Computed values

PET-MAD-S 1.6 (machine-learned potential) predicts that the MgBa$_{2}$S$_{2}$I$_{2}$(100) surface (space group I4/mmm) (9.9 Å film) has a surface energy of 0.46 J/m². r²SCAN predicts that the ZnAuTi$_{4}$C$_{2}$(11$\bar{2}$0) surface (space group P$\bar{6}$m2) (4.5 Å film) has a surface energy of 2.21 J/m². PBEsol gives the (010) surface of Pb5SSe3Te (space group Cm) (4.3 Å film) a surface energy of 0.27 J/m². PET-MAD-S 1.6 (machine-learned potential) gives the Ac$_{2}$CsF$_{7}$(100) surface (space group Cmmm) (7.8 Å film) a surface energy of 0.42 J/m². optPBE-vdW predicts that the (010) surface of CaNi2P4 (space group Fddd) (4.6 Å film) (remark: doubtful: it includes the strain energy of another functional's geometry) has a surface energy of 1.01 J/m². r²SCAN gives the GaInSb$_{2}$(110) surface (space group Pmc2$_{1}$) (11.6 Å film) (remark: doubtful: the k-mesh, or the interpolation on it, may be too coarse) a surface energy of 0.43 J/m². HSE06 predicts that the In$_{2}$PdSc(110) surface (space group C2/m) (6.7 Å film) (remark: doubtful: it includes the strain energy of another functional's geometry) has a surface energy of 1.09 J/m². HSE06 predicts that the Cu$_{3}$AsSe$_{4}$(010) surface (space group Pmn2$_{1}$) (13.4 Å film) (remark: doubtful: it includes the strain energy of another functional's geometry) has a surface energy of 0.44 J/m². SG4 predicts that the Cu$_{8}$Ag(10$\bar{1}$1) surface (space group R$\bar{3}$) (15.1 Å film) (remark: doubtful: it includes the strain energy of another functional's geometry) has a surface energy of 1.92 J/m². vdW-DF-C09 predicts that the Au$_{2}$NiLa(001) surface (space group Cmcm) (7.5 Å film) (remark: doubtful: it includes the strain energy of another functional's geometry) has a surface energy of 1.84 J/m². EAM (force field) predicts that the Ni$_{2}$PdCo(100) surface (space group I$\bar{4}$m2) (8.9 Å film) has a surface energy of 1.78 J/m². r²SCAN+D3(BJ) gives the calcium zirconate(010) surface (space group Cmcm) (20.7 Å film) a surface energy of 1.98 J/m². AM05 predicts that the PdK$_{2}$S$_{2}$(010) surface (space group Cmc2$_{1}$) (22.9 Å film) (remark: doubtful: it includes the strain energy of another functional's geometry) has a surface energy of 0.54 J/m². PBEsol gives the (110) surface of potassium tetrafluoropalladate(II) (space group C2/m) (10.0 Å film) a surface energy of 0.28 J/m². PET-OMAD-S (machine-learned potential) predicts that the HgSnS$_{2}$(11$\bar{2}$0) surface (space group R$\bar{3}$m) (7.3 Å film) has a surface energy of 0.40 J/m². BLYP gives the hcp aluminum(10$\bar{1}$1) surface (space group P6$_{3}$/mmc) (15.3 Å film) (remark: doubtful: it includes the strain energy of another functional's geometry) a surface energy of 0.28 J/m². In experiments on Al (Fm-3m), the mean surface energy is 1.1 J/m² (300 K, approximate).